Formula & Symmetry & System & Functional & Result & lab value \\
\hline
CdCa$_2$Sb$_2$ & Cmc2$_1$ & - & HSE06 & calculated min. direct gap 1.05 eV & - \\
MoS$_4$ & P2/m & - & r2SCAN+rVV10 & cell volume per atom 21.8 A^3/atom & - \\
Re$_2$TaTi & Fm$\bar{3}$m & - & PBEsol & compression modulus 276 GPa & - \\
Sn3Ge5Si2O20 & P2 & (021) surface & r2SCAN & surface formation energy 1.42 J m⁻² & - \\
AuPd$_3$Fe$_4$ & I4/mmm & - & r2SCAN & cell volume per atom 14.0 A^3/atom & - \\
Be$_2$SeS & R3m & - & HSE06 & calculated min. direct gap 4.75 eV; density ρ 3.42 g/cm3 & - \\
ZnGa3 & Cm & - & r2SCAN & compression modulus 64 GPa & - \\
GaAgS$_2$ & Pmc2$_1$ & - & r2SCAN & shear modulus 21 GPa; E 57 GPa & GaAgS2 (I-42d): shear modulus = 19 GPa, Young's modulus = 52 GPa \\
AlGaTe$_5$ & Cm & - & an independent-particle absorption spectrum (r2SCAN+rVV10, shifted to HSE06's gap) & IPA birefringence Δn(0) in the static limit 0.961; spread of the absorption onset energy E$_{onset}$ between polarisations 0.18 eV; n(0) (IPA) 3.43; high-frequency dielectric constant ε$_∞$ in the independent-particle approximation 11.78; photovoltaic efficiency limit for an absorber thickness of 50 nm 11.4 %; calculated blueshift of the optical absorption onset from the electronic band gap 0.47 eV & - \\
CuY$_4$Te$_4$ & Pnma & - & r2SCAN & enthalpy of formation -1.23 eV/atom & - \\
InZnSe$_2$ & P3m1 & - & r2SCAN & enthalpy of formation -0.70 eV/atom & - \\
CsBa2LaNi8P8 & P4/nmm & - & r2SCAN & magnetization M 0.00 μB/atom & - \\
Nb$_4$MgK$_2$O$_8$ & R$\bar{3}$m & - & HSE06 & magnetization M 0.00 μB/atom & - \\
InRu$_2$P & Pmmn & - & r2SCAN & shear modulus 73 GPa; E 192 GPa & - \\
As$_4$S$_3$ & P2$_1$/m & carriers: holes & a thermal average over PBEsol's bands (fitted to HSE06's, with spin-orbit coupling) & hole conductivity effective mass (HSE06 bands) 1.637 mₑ & - \\
Sn3TeSe2 & Pnma & temperature: 300 & Boltzmann equation in PET-MAD, on a structure that the potential relaxed and DFT didn't & average phonon thermal conductivity at room temperature from Boltzmann transport with an ML potential 1.32 W m⁻¹ K⁻¹; highest principal lattice thermal conductivity at room temperature from the Peierls–Boltzmann equation with a machine-learned force field 2.63 W m⁻¹ K⁻¹; mean phonon thermal conductivity κ$_{ph}$ at room temperature for isotopically pure material (Boltzmann transport, machine-learned force field) 1.34 W m⁻¹ K⁻¹; MLIP-predicted mean relative line width of the phonon modes at room temperature from the Peierls-Boltzmann equation 1.97 %; fractional contribution of the wave-like channel to κ$_{ph}$ at room temperature from the BTE using a machine-learning potential (MLP) 10.45 %; relative weight of the four-phonon channel in the scattering of phonons that carry heat, from MLIP-based Boltzmann transport at room temperature 15.8 % & - \\